Simulation summary

r²SCAN predicts that a random solid solution of VxW1−xB (x = 0.733) in Cmcm, No. 63 has a mixing enthalpy of -33.0 meV/atom, an enthalpic interaction parameter of -0.338 eV per shared site, a theoretical density of 8.62 g/cm^3 and a relative volume of mixing ΔV_mix/V_Vegard of 0.5 %.
r2SCAN+rVV10 gives a random solid solution of CdTe1−xSx (x = 0.114) in F-43m, No. 216 a mixing enthalpy of 10.1 meV/atom, an enthalpic interaction parameter of 0.200 eV per shared site, a theoretical density of 5.71 g/cm^3 and a relative volume of mixing ΔV_mix/V_Vegard of -0.3 %.
r²SCAN predicts that a random solid solution of Cu2ZnSi0.875Sn0.125S4 in Pmn2_1, No. 31 has a mixing enthalpy of 3.6 meV/atom, an enthalpic interaction parameter of 0.262 eV per shared site, a theoretical density of 4.12 g/cm^3 and a relative volume of mixing ΔV_mix/V_Vegard of 0.0 %.
r²SCAN predicts that a random alloy of CuW0.5Mo0.5O4 in P-1 has a mixing enthalpy of 0.6 meV/atom, an enthalpic interaction parameter of 0.015 eV per shared site, a net spin magnetization of 0.00 μ_B/atom, a theoretical density of 6.66 g/cm^3 and a relative volume of mixing ΔV_mix/V_Vegard of -0.1 %.